DFT results

Task: estimate the PBEsol on HSE06 geometries result for In on Ge's site next to a vacancy of Ge in diamond-cubic Ge (Fd-3m) (at the measured lattice, charge -2, spin 1/2, about C2h symmetry, nucleus: Ge with 4 Ge at 2.44 to 2.45 Å, 4.13 Å from the atom with the most spin, mean of 4 alike, the lower in isotropic coupling's size of 2 such) (remark: probably depends on the cell's size; sensitive to the k-mesh; the isotropic part lacks core polarization).
Answer: isotropic ⁷³Ge hyperfine constant -2.54 MHz and b(⁷³Ge) (hyperfine tensor with A∥ = a + 2b) -1.17 MHz

Task: estimate the PBEsol on HSE06 geometries result for interstitial H next to Ga substituting for Si in zinc-blende Si0.5Ge0.5 (an ordered alloy, charge -1, spin 1/2, about Cs symmetry, nucleus: Ge with 4 Si at 2.39 to 2.40 Å, 5.8 Å from the atom with the most spin, mean of 2 alike) (remark: this charge is never the stable one; probably depends on the cell's size; the isotropic part lacks core polarization).
Answer: isotropic ⁷³Ge hyperfine constant -18.3 MHz and b(⁷³Ge) (hyperfine tensor with A∥ = a + 2b) -0.17 MHz